{"compound": "TiN(111), with a full layer of O in the places of the next N, and H on one O in three", "system": "reaction O-H* + Ru(EtCp)2 → O-Ru(EtCp)* + EtCpH (Ru(EtCp)2 = bis(ethylcyclopentadienyl)ruthenium) at a full inhibitor layer of 3-hexyne (bound by hexyne + H* → C6H11*; 3.1 per nm²), 1.62 nm² cell", "method": "optB88-vdW//r2SCAN+rVV10", "remark": "not checked against measurements; from a constrained structure, not a true saddle", "transition-state energy (relative to the separated reactants) [eV]": 4.37, "activation barrier (from the adsorbed state) [eV]": 5.19, "shift of the transition-state energy by the inhibitor (inhibited less uninhibited surface, each at its best site) [eV]": 3.81}
{"compound": "amorphous SiO₂ with 4.1×10¹⁴ OH/cm²", "system": "reaction O-[C3H9Si]* + Ru(EtCp)(NC4H4) → O-Ru(NC4H4)* + [C3H9Si]EtCp (Ru(EtCp)(NC4H4) = (ethylcyclopentadienyl)(pyrrolyl)ruthenium) at a full inhibitor layer of (dimethylamino)trimethylsilane (bound by SiMe3(NMe2) + H* → SiC3H9* + C2H7N; 2.8 per nm²), less one molecule per cell,, 1.45 nm² of surface per supercell", "method": "r2SCAN+rVV10", "remark": "not checked against measurements; a higher saddle may lie on the way; from a constrained structure, not a true saddle; one patch of a glass that a learned potential made; the slab has a lower form", "transition-state energy (relative to the separated reactants) [eV]": 3.17, "activation barrier (from the adsorbed state) [eV]": 3.91}
{"compound": "amorphous Si₃N₄ surface with 4.3 NH₂ nm⁻² and 4.3 NH nm⁻²", "system": "reaction [C6H5O]* + MoCl5 → Cl* + [C6H5O]MoCl4 at a full inhibitor layer of phenol (bound by phenol → C6H5O* + H*; 1.7 per nm²), 1.16 nm² of surface per supercell", "method": "optB88-vdW//r2SCAN+rVV10", "remark": "not checked against measurements; from a constrained structure, not a true saddle; its edge-sharing tetrahedra may be unusually reactive; one patch of a glass that a learned potential made; the slab has a lower form", "transition-state energy (relative to the separated reactants) [eV]": 0.26, "activation barrier (from the adsorbed state) [eV]": 1.96}
{"compound": "clean Cu(111)", "system": "reaction [C4H7O2]* + HfCp(NMe2)3 → NMe2* + [C4H7O2]Hf(C5H5)(NMe2)2* (HfCp(NMe2)3 = (cyclopentadienyl)tris(dimethylamido)hafnium) at a full inhibitor layer of butanoic acid (bound by nPrCOOH → C4H7O2* + ½ H2; 6.1 per nm²), less one molecule per cell,, 1.48 nm² of surface per supercell", "method": "r2SCAN+rVV10", "remark": "not checked against measurements; a structure isn't fully relaxed; a surface atom is drawn up, over an unknown barrier; from a constrained structure, not a true saddle", "transition-state energy (relative to the separated reactants) [eV]": 3.14, "activation barrier (from the adsorbed state) [eV]": 3.75}
{"compound": "(110) face of molybdenum with a half monolayer of atomic oxygen adsorbed in threefold hollow positions (2×1 periodicity)", "system": "reaction HfCp(NMe2)3 → C11H22HfN3* + H* (by C-H scission, on the surface's metal atoms; HfCp(NMe2)3 = (cyclopentadienyl)tris(dimethylamido)hafnium), 1.12 nm² of surface per supercell", "method": "RPBE//r2SCAN+rVV10", "remark": "r2SCAN+rVV10 missed its lab check on barriers; a lower path may exist; other bonds change too", "transition-state energy (relative to the separated reactants) [eV]": 2.44}
{"compound": "amorphous HfO₂ with 6.7×10¹⁴ OH/cm²", "system": "reaction O-[C3H9Si]* + InCp → O-In* + [C3H9Si]C5H5 (InCp = (cyclopentadienyl)indium) at a full inhibitor layer of (dimethylamino)trimethylsilane (bound by SiMe3(NMe2) + H* → SiC3H9* + C2H7N; 2.5 per nm²), 1.19 nm² of surface per supercell", "method": "rev-vdW-DF2//r2SCAN+rVV10", "remark": "not checked against measurements; a higher saddle may lie on the way; from a constrained structure, not a true saddle; one patch of a glass that a learned potential made", "transition-state energy (relative to the separated reactants) [eV]": 2.23, "activation barrier (from the adsorbed state) [eV]": 2.76}
{"compound": "clean Ru(0001)", "system": "reaction Ru(tmm)(CO)3 → Ru(tmm)(CO)2* + CO* (Ru(tmm)(CO)3 = tricarbonyl(trimethylenemethane)ruthenium) at a full inhibitor layer of phenol (bound by phenol → C6H5O* + ½ H2; 2.5 per nm²), 1.57 nm² of surface per supercell", "method": "rev-vdW-DF2//r2SCAN+rVV10", "remark": "not checked against measurements; the inhibitors move aside, over an unknown barrier; the top may be a constrained point on the way into the layer", "transition-state energy (relative to the separated reactants) [eV]": 0.98, "shift of the transition-state energy by the inhibitor (inhibited less uninhibited surface, each at its best site) [eV]": 4.31}
{"compound": "bare NiAl(110)", "system": "reaction [C4H9S]* + Ru(EtCp)2 → EtCp* + [C4H9S]Ru(EtCp) (Ru(EtCp)2 = bis(ethylcyclopentadienyl)ruthenium) at a full inhibitor layer of butanethiol (bound by BuSH → C4H9S* + ½ H2; 6.5 per nm²), less one molecule per cell,, 0.92 nm² cell", "method": "optB88-vdW//r2SCAN+rVV10", "remark": "not checked against measurements; a lower path may exist; an inhibitor lifts off the surface, over an unknown barrier; from a constrained structure, not a true saddle; the reference layer relaxed to a lower form", "transition-state energy (relative to the separated reactants) [eV]": 5.23, "activation barrier (from the adsorbed state) [eV]": 6.26}
{"compound": "clean W(110)", "system": "reaction Hf(MeCp)2Me(OMe) → C14H19HfO* + H* (by C-H scission; Hf(MeCp)2Me(OMe) = methoxo(methyl)bis(methylcyclopentadienyl)hafnium) at a full inhibitor layer of butanethiol (bound by BuSH → C4H9S* + ½ H2; 6.1 per nm²), less one molecule per cell,, 1.48 nm² of surface per supercell", "method": "rev-vdW-DF2//r2SCAN+rVV10", "remark": "not checked against measurements; an unconfirmed saddle; the reference layer relaxed to a lower form", "transition-state energy (relative to the separated reactants) [eV]": 1.73, "activation barrier (from the adsorbed state) [eV]": 2.36, "shift of the transition-state energy by the inhibitor (inhibited less uninhibited surface, each at its best site) [eV]": 4.12}
{"compound": "model native oxide of W: a-WO₃, 4.1 OH nm⁻²", "system": "reaction O-H* + MoCl5 → O-MoCl4* + HCl at a full inhibitor layer of ethanol (bound by EtOH + OH* → C2H5O* + H2O; 3.4 per nm²), less one molecule per cell,, 1.46 nm² of surface per supercell", "method": "HSE06-D3(BJ)//r2SCAN+rVV10", "remark": "not checked against measurements; a lower path may exist; from a constrained structure, not a true saddle; one patch of a glass that a learned potential made; the products lie above the transition state", "transition-state energy (relative to the separated reactants) [eV]": 0.10, "shift of the transition-state energy by the inhibitor (inhibited less uninhibited surface, each at its best site) [eV]": 0.35}
{"compound": "OH-terminated disordered RuO₂ layer on Ru(0001) at 3.8 OH/nm², modelling native ruthenium oxide", "system": "reaction O-H* + HfCpCl3 → O-HfCl3* + CpH (HfCpCl3 = trichloro(cyclopentadienyl)hafnium), 1.57 nm² of surface per supercell", "method": "optB88-vdW//r2SCAN+rVV10", "remark": "r2SCAN+rVV10 missed its lab check on barriers; a structure isn't fully relaxed; its electronic state is in doubt; one patch of a glass that a learned potential made", "transition-state energy (relative to the separated reactants) [eV]": -0.87}
{"compound": "amorphous InGaZnO₄ with 6.9×10¹⁴ OH/cm²", "system": "reaction [C6H6N]* + Ru(tmm)(CO)3 → [C6H6N]Ru(tmm)(CO)2* + CO (Ru(tmm)(CO)3 = tricarbonyl(trimethylenemethane)ruthenium) at a full inhibitor layer of aniline (bound by aniline + OH* → C6H6N* + H2O; 4.3 per nm²), less one molecule per cell,, 1.16 nm² of surface per supercell", "method": "HSE06-D3(BJ)//r2SCAN+rVV10", "remark": "not checked against measurements; a higher saddle may lie on the way; a spectator ligand has slipped on or left its metal; one patch of a glass that a learned potential made; the slab has a lower form", "transition-state energy (relative to the separated reactants) [eV]": 2.65, "activation barrier (from the adsorbed state) [eV]": 3.36}